DFT results

Pb2Si3C5 (R3m) / GGA-PBEsol / E_form: 0.7 eV per atom
Sr2InTaO6 (C2/m) / r²SCAN / E_form: -3.0 eV per atom
InAlO3 (I4/mcm) / r²SCAN / E_form: -2.4 eV per atom
PbGeSe3 (R3m) / GGA-PBE (remark: doubtful: it includes the strain energy of another functional's geometry) / E_form: -0.2 eV per atom